First-principles data

* rhombohedral ScGaN2 (R-3m), uniaxially strained by -3% along [11-20]: LDA (remark: doubtful) hole conductivity effective mass (directional harmonic mean) 0.714 m₀
* Zn2Cd4SeTe5 (Pmm2), +1.6% biaxial strain in the (010) plane: r²SCAN hole conductivity effective mass (directional harmonic mean) 0.219 m₀, elastic strain energy 3.603 meV atom⁻¹, average in-plane stress (σ_xx + σ_yy)/2 (tensile > 0) 1.231 GPa
* YScAlN3 (Imm2), at 12 GPa: SCAN hole conductivity effective mass (directional harmonic mean) 0.433 m₀
* InGa2AlSe4 (P3m1), +1% biaxial strain in the (0001) plane: PBE+D3(BJ) hole conductivity effective mass (directional harmonic mean) 0.236 m₀, elastic strain energy 1.499 meV atom⁻¹, average in-plane stress (σ_xx + σ_yy)/2 (tensile > 0) 0.970 GPa
* beta-NaFeO2-type magnesium silicon nitride, +6.75% shear, axes [010] and [001]: LDA hole conductivity effective mass (directional harmonic mean) 1.361 m₀, elastic strain energy 18.57 meV atom⁻¹, shearing stress 8.417 GPa
* demicheleite-(Br) (BiSBr) (Pnma), -1% biaxial strain in the (010) plane: r²SCAN+D4 hole conductivity effective mass (directional harmonic mean) 1.024 m₀
* rhombohedral Ag2TaNbO6 (R3), +2% (0001) biaxial strain, out-of-plane dimension fixed: GGA-PBEsol hole conductivity effective mass (directional harmonic mean) 1.905 m₀, elastic strain energy 9.956 meV atom⁻¹, average in-plane stress (σ_xx + σ_yy)/2 (tensile > 0) 6.704 GPa
* hexagonal GaAlB2N4 (P-6m2), 1 GPa: PBE+D3(BJ) hole conductivity effective mass (directional harmonic mean) 0.554 m₀
* rhombohedral InGaCdO4 (R3m): PBE+D3(BJ) hole conductivity effective mass (directional harmonic mean) 0.845 m₀
* SiO2 (C2/c), -1.5% uniaxial strain along [010]: PBEsol+D3(BJ) (remark: doubtful) hole conductivity effective mass (directional harmonic mean) 2.546 m₀
* monoclinic MgSnGe2N4 (Cm), 5 GPa: r²SCAN hole conductivity effective mass (directional harmonic mean) 0.809 m₀
* hexagonal ScInO3 (P6_3/mmc), lattice parameters set to ScGaO3 values: LDA hole conductivity effective mass (directional harmonic mean) 1.267 m₀